{"compound": "Pca2_1 ZrO2 (101) slab in vacuum (8 cation layers)", "system": "polar axis c, with 2 H2O taken up on each face and 1 × (H⁺ taken off on the positive face and H⁺ added on the negative face) per 37 Å² cell", "method": "r2SCAN+rVV10", "remark": "not checked against measurements; sensitive to the arrangement of H; the k-mesh can miss a band edge", "depth of the bulk conduction band minimum below the vacuum level of the positive polar face [eV]": 2.30, "electron affinity from the bulk CBM at the negative polar surface [eV]": 1.29}
{"compound": "m-Hf0.5Zr0.5O2 (011) slab in vacuum (P21/c, 8 cation layers)", "system": "Hf and Zr in alternate planes, at +1.5% biaxial strain, bare", "method": "one-shot HSE06 on r2SCAN+rVV10 orbitals and geometries", "remark": "not checked against measurements; the k-mesh can miss a band edge", "depth of the bulk conduction band minimum below the higher of the two surface vacuum levels [eV]": 1.56, "bulk-based EA of the surface with the lower E_vac [eV]": 1.52}
{"compound": "substrate-free ultrathin film of anatase-type TiO2 (parent space group I41/amd, (112) orientation, 6 cation layers)", "system": "with 1 × (3 O replaced by 2 N) on each face per 29 Å² cell", "method": "r2SCAN+rVV10", "remark": "not checked against measurements; the k-mesh can miss a band edge", "E_ea relative to the bulk conduction-band edge (mean of both sides) [eV]": 4.56}
{"compound": "unsupported 6-cation-layer HfO2 (100) slab cleaved from the antipolar Pbca phase", "system": "indexed on a 10.0 × 5.2 × 5.0 Å cell, with 2 × (O replaced by NH) on each face per 26 Å² cell", "method": "HSE06 on r2SCAN+rVV10 geometries", "remark": "not checked against measurements; sensitive to the arrangement of H; the k-mesh can miss a band edge", "E_ea relative to the bulk conduction-band edge (mean of both sides) [eV]": 0.94}